{"compound": "monoclinic Fe3Ir", "space_group": "P2/m, monoclinic", "method": "r²SCAN", "width of hyperbolic range [eV]": 0.00, "mean interband ε2 from 800 to 2500 nm": 45}
{"compound": "orthorhombic Sr7GeN6", "space_group": "Pbcn, orthorhombic", "method": "r²SCAN", "gap slope with pressure [meV/GPa]": 63.7, "theoretical gap slope with log volume [eV]": -4.27, "theoretical least direct gap slope with log volume [eV]": -4.38, "hydrostatic bulk modulus [GPa]": 67.1}